Simulation summary

Task: estimate the SevenNet-0 (machine-learned potential) result for intermetallic ScNi2Ga7 [I4/mmm].
Answer: B_0 80 GPa

Q: What does PET-OMat-S (machine-learned potential) give for Hf2N2Se [P6_3/mmc]?
A: The B_0 is 163 GPa.

Task: estimate the GGA-PBEsol result for the platinum indium germanide Pt5InGe [P4/mmm].
Answer: B_0 218 GPa

Task: estimate the rVV10 result for SnFI [Pnma].
Answer: B_0 28 GPa

Q: What does MACE-MPA-0 (machine-learned potential) give for the cesium rubidium copper arsenide CsRbCu4As2 [Pmm2]?
A: The B_0 is 36 GPa.

Task: estimate the r²SCAN result for intermetallic Pt5Cu3 [Cmmm].
Answer: B_0 229 GPa

Task: estimate the EAM (force field) result for ordered Mo0.5W0.5Al5 [P312].
Answer: B_0 69 GPa

Task: estimate the GGA-PBEsol result for MgTlO6Cl [P312].
Answer: B_0 115 GPa